Calculated properties

With harmonic transition-state theory on r2SCAN+rVV10//rev-vdW-DF2, we obtain for the reaction Ru(dmbd)(CO)3* + O* → Ru(CH3C(CH)C(CH2)CH3)(CO)3* + OH* on Ru(0001) (dmbd: 2,3-dimethylbutadiene) (remark: the same calculation in rev-vdW-DF2 missed its lab check on barriers) a log10 of the backward rate constant in s⁻¹ (300 °C, per site at unit coverages) of -2.7.
With harmonic transition-state theory on rev-vdW-DF2, we obtain for the step in which adsorbed MoO2Cl2 and adsorbed SiI3 react to give adsorbed MoO2Cl and adsorbed SiClI3 on Si-terminated tetragonal MoSi2(112) (remark: this method missed its lab check on barriers; the surface itself rearranges; an adsorbate has partly split; close to its periodic image, so may depend on the cell's size; only an estimate, as no saddle converged) a log10 of the backward rate constant in s⁻¹ (300 °C, per site at unit coverages) of -4.2.